compound; space group; functional; remark; result
LiTiO(PO4); Pna21; r2SCAN meta-GGA; -; "self-trapping energy EST for electrons 0.91 eV; self-trapped electron level depth 2.06 eV; Ti-centered electron polaron level depth 2.06 eV"
NaVTeO5; P2_1/c; r2SCAN meta-GGA; -; "self-trapping energy EST for electrons 1.06 eV; self-trapped electron level depth 2.33 eV; V-centered electron polaron level depth 2.33 eV"
Sc3AlO6; R-3; r2SCAN meta-GGA; -; "self-trapping energy EST for electrons 0.25 eV; self-trapped electron level depth 0.83 eV"
rubidium orthovanadate; P2_1/m; r2SCAN meta-GGA; -; "self-trapping energy EST for electrons 0.76 eV; self-trapped electron level depth 1.82 eV; V-centered electron polaron level depth 1.82 eV"
CsVO2(OH)2; Fdd2; r2SCAN meta-GGA; -; "self-trapping energy EST for electrons 1.35 eV; self-trapped electron level depth 3.38 eV; V-centered electron polaron level depth 3.38 eV"
ZnMoO4·H2O; Fddd; r2SCAN meta-GGA; -; "self-trapping energy EST for electrons 0.72 eV; self-trapped electron level depth 1.81 eV; Mo-centered electron polaron level depth 1.81 eV"
sodium orthotantalate; C2/c; r2SCAN meta-GGA; -; "self-trapping energy EST for electrons 0.93 eV; self-trapped electron level depth 2.26 eV; Ta-centered electron polaron level depth 2.26 eV"
KVO3·H2O; P2_1; r2SCAN meta-GGA; -; "self-trapping energy EST for electrons 0.81 eV; self-trapped electron level depth 1.89 eV; energy barrier for hopping of the self-trapped electron 0.18 eV"
beta-trilithium vanadate; -; r2SCAN meta-GGA; -; "self-trapping energy EST for electrons 0.94 eV; self-trapped electron level depth 1.97 eV; V-centered electron polaron level depth 1.97 eV"
TlBiO2; C2/c; r2SCAN+rVV10; no self-trapped carrier was found; self-trapping energy EST for electrons 0.00 eV
Na4V2O7; P2_12_12_1; r2SCAN meta-GGA; -; "self-trapping energy EST for electrons 0.91 eV; self-trapped electron level depth 2.06 eV; V-centered electron polaron level depth 2.06 eV"
Na3CaTaO5; P-1; r2SCAN meta-GGA; -; "self-trapping energy EST for electrons 1.00 eV; self-trapped electron level depth 2.25 eV; Ta-centered electron polaron level depth 2.25 eV"
Na3VO4; Pmn21; r2SCAN meta-GGA; -; "self-trapping energy EST for electrons 0.92 eV; self-trapped electron level depth 1.98 eV"
calcium pyrovanadate; C2/m; r2SCAN meta-GGA; -; "self-trapping energy EST for electrons 0.57 eV; self-trapped electron level depth 1.41 eV"
rubidium dimolybdate; C2/c; r2SCAN meta-GGA; -; "self-trapping energy EST for electrons 0.73 eV; self-trapped electron level depth 1.87 eV; Mo-centered electron polaron level depth 1.87 eV"
trilithium tantalate; P2/c; r2SCAN meta-GGA; -; "self-trapping energy EST for electrons 0.98 eV; self-trapped electron level depth 2.39 eV; Ta-centered electron polaron level depth 2.39 eV"